r2SCAN+D3(BJ) gives Bi5SbTe4S5 in Cm a Bi5SbTe9–Bi5SbS9 mixing energy (Cm endmembers as reference) of 23.42 meV atom⁻¹.